Computed values

| Formula | System | Theory | Remark | Result |
|---|---|---|---|---|
| Cu(iPr-amd) adsorbed on Al-terminated θ-CuAl2(001) precovered with 16.4 H per nm² | 1.83 nm² cell, iPr-amd: N,N'-diisopropylacetamidinate | r2SCAN+rVV10//rev-vdW-DF2 | the same calculation in rev-vdW-DF2 missed its lab check on clean surfaces; the surface itself rearranges; the layer rearranges into a higher form than its reference, and a lower one may exist; may include a further rebuilding of the surface | adsorption energy E_ads (negative = bound) -4.48 eV; ΔΔE_ads vs. clean surface (positive = weaker binding) 0.19 eV |
| CH4 on fluorinated hexagonal La2O3(0001) exposing 15.0 F per 100 Å² | adsorbed without dissociation, 0.83/nm² | RPBE-D3//r2SCAN+rVV10 | not checked against measurements; one of several forms of this termination; the surface is metastable, as it has a lower form | adsorption energy (negative if bound) -0.16 eV |
| SiH2I2 adsorbed on Si-terminated IrSi(011) (axes b < a < c) precovered with 7.6 Si per nm² | in-plane cell area 1.57 nm² | optB88-vdW//rev-vdW-DF2 | the same calculation in rev-vdW-DF2 missed its lab check on clean surfaces | adsorption energy E_ads (negative = bound) -0.69 eV |
| SiHCl3 on hydroxyl-covered rutile SnO2 (110) with μ1-OH and bridging OH densities of 4.7 and 4.7 nm⁻², respectively | adsorbed without dissociation, 0.78/nm² | rev-vdW-DF2//r2SCAN+rVV10 | not checked against measurements; depends on the slab's thickness | adsorption energy (negative if bound) -0.38 eV |
| CO adsorbed on GaN(10-10), with one NH2 on each top Ga and one H on each top N | coverage 1.01 per nm², intact | r2SCAN+rVV10 | not checked against measurements; at best metastable, as a reacted form is lower in r2SCAN+rVV10 | adsorption energy (negative if bound) -0.20 eV |
| Al(CH3)3 adsorbed on Al-terminated Al3Ti(110) precovered with 17.9 Ti per nm² | in-plane cell area 1.4 nm² | RPBE//rev-vdW-DF2 | the same calculation in rev-vdW-DF2 missed its lab check on clean surfaces; the surface itself rearranges; the program warned about an electronic state; an adsorbed state may be short-lived; it may split as it lands | adsorption energy E_ads (negative = bound) -1.99 eV |
| NH3 on F/Ir(211) at an F precoverage of 12.8 atoms/nm² | in-plane cell area 1.09 nm² | r2SCAN+rVV10//rev-vdW-DF2 | the same calculation in rev-vdW-DF2 missed its lab check on clean surfaces; the layer rearranges into a higher form than its reference, and a lower one may exist | adsorption energy E_ads (negative = bound) -2.21 eV; ΔΔE_ads vs. clean surface (positive = weaker binding) -0.58 eV |
| MoOCl4 adsorbed on Si-terminated Mo3Si(110) precovered with 17.7 Mo per nm² | in-plane cell area 1.35 nm² | rev-vdW-DF2 | this method missed its lab check on clean surfaces; an adsorbed state may be short-lived; it may split as it lands | adsorption energy E_ads (negative = bound) -7.89 eV; ΔΔE_ads vs. clean surface (positive = weaker binding) -4.41 eV |
| SiH2Cl2 adsorbed on Si-terminated MnP-structured RhSi(011) (b < a < c) precovered with 12.6 Si nm⁻² | in-plane cell area 1.58 nm² | r2SCAN+rVV10//rev-vdW-DF2 | the same calculation in rev-vdW-DF2 missed its lab check on clean surfaces; the search may have missed a lower arrangement of the layer | adsorption energy E_ads (negative = bound) -0.42 eV |
| MoO2F2 on CO-precovered Mo(110) (10.7 CO/nm²) | in-plane cell area 1.12 nm² | RPBE//rev-vdW-DF2 | the same calculation in rev-vdW-DF2 missed its lab check on clean surfaces | adsorption energy E_ads (negative = bound) 0.44 eV |
| Al(CH3)2Cl/Al3Sc(111) adsorption system (Al/Sc-terminated, precovered with 10.3 Sc atoms nm⁻²) | in-plane cell area 1.16 nm² | rev-vdW-DF2 | this method missed its lab check on clean surfaces; the surface itself rearranges; the program warned about an electronic state; an adsorbed state may be short-lived; it may split as it lands | adsorption energy E_ads (negative = bound) -3.01 eV |
| cyclo[CH2CH2CH2CH2CH2CH2] adsorbed on Si-terminated C49-TiSi2(021) (axes a < c < b) | - | rev-vdW-DF2 | this method missed its lab check | adsorption energy E_ads (negative = bound) -0.40 eV; formation energy ΔE_f with respect to gaseous CH4 and H2 3.41 eV |